HSE06 hybrid DFT run on Ga7As4Sb3 in R3m, at 2 GPa finished: calculated electronic band gap = 0.32 eV
HSE06+D3(BJ) run on VSnPtSe6 in #8 finished: calculated electronic band gap = 0.00 eV
HISS run on Al2PSb in Cm finished: calculated electronic band gap = 1.66 eV
HSE06 hybrid DFT run on tetragonal ZrO2, +1% uniaxial strain along [001] finished: calculated electronic band gap = 5.76 eV; vs lab value: unstrained ZrO2 (tetragonal, P42/nmc): band gap 5.8 eV
r2SCAN meta-GGA run on InGa2AlN2P2 in #6 finished: calculated electronic band gap = 0.00 eV
DFT (PBEsol) run on spinel MgIn2O4 in Fd-3m finished: calculated electronic band gap = 1.92 eV
HSE06 hybrid DFT run on V2Ru in #123 finished: calculated electronic band gap = 0.00 eV
DD-r2SCANH run on Fr2HfF6 in P-3m1 finished: calculated electronic band gap = 11.92 eV
MS-PBEl run on Zr2Pt in #71 finished: calculated electronic band gap = 0.00 eV
DFT-LDA run on GeSi5 in #119, -0.8% uniaxial strain along [001] finished: calculated electronic band gap = 0.39 eV
HSE06 hybrid DFT run on HgCd5Se2Te4 in #156 finished: calculated electronic band gap = 0.79 eV
WC run on Sr2PtCuAs2 in P-6m2 finished: calculated electronic band gap = 0.00 eV